formula & symmetry & theory & result \\
\hline
AlGa$_{2}$La$_{2}$ & P4/mbm & r2SCAN meta-GGA & interband part of Im ε(ω) at a photon energy of 3 eV 13; interband part of Im ε(ω) at a photon energy of 5 eV 7.8 \\
Cu$_{2}$IrNiSc$_{4}$ & R-3m & r2SCAN meta-GGA & interband part of Im ε(ω) at a photon energy of 3 eV 7.6; interband part of Im ε(ω) at a photon energy of 5 eV 9.9 \\
SnAl$_{2}$Sc & I4/mmm & r2SCAN meta-GGA & interband part of Im ε(ω) at a photon energy of 3 eV 20; interband part of Im ε(ω) at a photon energy of 5 eV 8.5 \\
MgLa$_{2}$As$_{2}$ & P4/mbm & r2SCAN+rVV10 & interband part of Im ε(ω) at a photon energy of 3 eV 10; interband part of Im ε(ω) at a photon energy of 5 eV 9.5 \\
Nb$_{3}$Hf$_{2}$MgN$_{6}$ & C2/m & r2SCAN meta-GGA & interband part of Im ε(ω) at a photon energy of 0.5 eV 40; interband part of Im ε(ω) at a photon energy of 0.75 eV 30; interband part of Im ε(ω) at a photon energy of 1 eV 38; interband part of Im ε(ω) at a photon energy of 1.25 eV 24; interband part of Im ε(ω) at a photon energy of 1.5 eV 16; interband part of Im ε(ω) at a photon energy of 2 eV 13 \\
Sc$_{5}$ZnS$_{8}$ & F-43m & r2SCAN meta-GGA & interband part of Im ε(ω) at a photon energy of 0.5 eV 0.75; interband part of Im ε(ω) at a photon energy of 0.75 eV 1.1; interband part of Im ε(ω) at a photon energy of 1 eV 0.87; interband part of Im ε(ω) at a photon energy of 1.25 eV 0.20; interband part of Im ε(ω) at a photon energy of 1.5 eV 0.54; interband part of Im ε(ω) at a photon energy of 2 eV 0.73 \\
Ca$_{3}$Ge$_{2}$Si$_{2}$ & C2/m & r2SCAN meta-GGA & interband part of Im ε(ω) at a photon energy of 0.5 eV 24; interband part of Im ε(ω) at a photon energy of 0.75 eV 27; interband part of Im ε(ω) at a photon energy of 1 eV 17; interband part of Im ε(ω) at a photon energy of 1.25 eV 12; interband part of Im ε(ω) at a photon energy of 1.5 eV 13; interband part of Im ε(ω) at a photon energy of 2 eV 12 \\
Ti8CN2 & C2/m & r2SCAN meta-GGA & interband part of Im ε(ω) at a photon energy of 0.5 eV 69; interband part of Im ε(ω) at a photon energy of 0.75 eV 43; interband part of Im ε(ω) at a photon energy of 1 eV 31; interband part of Im ε(ω) at a photon energy of 1.25 eV 25; interband part of Im ε(ω) at a photon energy of 1.5 eV 23; interband part of Im ε(ω) at a photon energy of 2 eV 20 \\
Mg3RuAg2In3 & P-62m & r2SCAN meta-GGA & interband part of Im ε(ω) at a photon energy of 0.5 eV 99; interband part of Im ε(ω) at a photon energy of 0.75 eV 57; interband part of Im ε(ω) at a photon energy of 1 eV 36; interband part of Im ε(ω) at a photon energy of 1.25 eV 29; interband part of Im ε(ω) at a photon energy of 1.5 eV 26; interband part of Im ε(ω) at a photon energy of 2 eV 20 \\
Cu$_{2}$Pt$_{3}$Pd$_{2}$ & C2/m & r2SCAN meta-GGA & interband part of Im ε(ω) at a photon energy of 3 eV 11; interband part of Im ε(ω) at a photon energy of 5 eV 5.2 \\
Ta2Ni2Ru & P4/mbm & r2SCAN meta-GGA & interband part of Im ε(ω) at a photon energy of 0.5 eV 63; interband part of Im ε(ω) at a photon energy of 0.75 eV 50; interband part of Im ε(ω) at a photon energy of 1 eV 37; interband part of Im ε(ω) at a photon energy of 1.25 eV 26; interband part of Im ε(ω) at a photon energy of 1.5 eV 22; interband part of Im ε(ω) at a photon energy of 2 eV 23 \\
In$_{5}$Zn$_{3}$La$_{2}$ & Ibam & r2SCAN meta-GGA & interband part of Im ε(ω) at a photon energy of 0.5 eV 42; interband part of Im ε(ω) at a photon energy of 0.75 eV 44; interband part of Im ε(ω) at a photon energy of 1 eV 43; interband part of Im ε(ω) at a photon energy of 1.25 eV 34; interband part of Im ε(ω) at a photon energy of 1.5 eV 29; interband part of Im ε(ω) at a photon energy of 2 eV 28 \\
La8Ir3 & R-3 & r2SCAN meta-GGA & interband part of Im ε(ω) at a photon energy of 3 eV 12; interband part of Im ε(ω) at a photon energy of 5 eV 7.3 \\
In$_{5}$Rh$_{6}$Nb & Cmmm & r2SCAN meta-GGA & interband part of Im ε(ω) at a photon energy of 3 eV 14; interband part of Im ε(ω) at a photon energy of 5 eV 8.2 \\
Sn$_{3}$Ir$_{2}$RhY$_{3}$ & P-62m & r2SCAN meta-GGA & interband part of Im ε(ω) at a photon energy of 3 eV 18; interband part of Im ε(ω) at a photon energy of 5 eV 10 \\
InAu$_{2}$Mg$_{2}$Sr & P-3m1 & r2SCAN meta-GGA & interband part of Im ε(ω) at a photon energy of 0.5 eV 62; interband part of Im ε(ω) at a photon energy of 0.75 eV 52; interband part of Im ε(ω) at a photon energy of 1 eV 31; interband part of Im ε(ω) at a photon energy of 1.25 eV 20; interband part of Im ε(ω) at a photon energy of 1.5 eV 19; interband part of Im ε(ω) at a photon energy of 2 eV 21 \\
Al$_{7}$AuBa$_{2}$ & P-4m2 & r2SCAN meta-GGA & interband part of Im ε(ω) at a photon energy of 0.5 eV 48; interband part of Im ε(ω) at a photon energy of 0.75 eV 36; interband part of Im ε(ω) at a photon energy of 1 eV 27; interband part of Im ε(ω) at a photon energy of 1.25 eV 22; interband part of Im ε(ω) at a photon energy of 1.5 eV 20; interband part of Im ε(ω) at a photon energy of 2 eV 29 \\
NiLaAs & I4$_{1}$md & r2SCAN meta-GGA & interband part of Im ε(ω) at a photon energy of 0.5 eV 13; interband part of Im ε(ω) at a photon energy of 0.75 eV 15; interband part of Im ε(ω) at a photon energy of 1 eV 29; interband part of Im ε(ω) at a photon energy of 1.25 eV 24; interband part of Im ε(ω) at a photon energy of 1.5 eV 18; interband part of Im ε(ω) at a photon energy of 2 eV 15 \\
NiBa & P6$_{3}$/mmc & r2SCAN+rVV10 & interband part of Im ε(ω) at a photon energy of 3 eV 10; interband part of Im ε(ω) at a photon energy of 5 eV 3.0 \\
BaAu6In4 & P-6 & r2SCAN meta-GGA & interband part of Im ε(ω) at a photon energy of 0.5 eV 121; interband part of Im ε(ω) at a photon energy of 0.75 eV 80; interband part of Im ε(ω) at a photon energy of 1 eV 47; interband part of Im ε(ω) at a photon energy of 1.25 eV 34; interband part of Im ε(ω) at a photon energy of 1.5 eV 25; interband part of Im ε(ω) at a photon energy of 2 eV 13 \\
Sc4AuGaO & Cmcm & r2SCAN meta-GGA & interband part of Im ε(ω) at a photon energy of 3 eV 13; interband part of Im ε(ω) at a photon energy of 5 eV 6.3 \\
Ga$_{5}$ZnMg$_{6}$ & Cmmm & r2SCAN meta-GGA & interband part of Im ε(ω) at a photon energy of 0.5 eV 70; interband part of Im ε(ω) at a photon energy of 0.75 eV 23; interband part of Im ε(ω) at a photon energy of 1 eV 21; interband part of Im ε(ω) at a photon energy of 1.25 eV 34; interband part of Im ε(ω) at a photon energy of 1.5 eV 16; interband part of Im ε(ω) at a photon energy of 2 eV 15 \\
Cu2InGa3 & P-4m2 & r2SCAN meta-GGA & interband part of Im ε(ω) at a photon energy of 0.5 eV 57; interband part of Im ε(ω) at a photon energy of 0.75 eV 39; interband part of Im ε(ω) at a photon energy of 1 eV 24; interband part of Im ε(ω) at a photon energy of 1.25 eV 14; interband part of Im ε(ω) at a photon energy of 1.5 eV 13; interband part of Im ε(ω) at a photon energy of 2 eV 35 \\
Ag$_{2}$RuMg$_{8}$ & Immm & r2SCAN meta-GGA & interband part of Im ε(ω) at a photon energy of 3 eV 10; interband part of Im ε(ω) at a photon energy of 5 eV 3.0 \\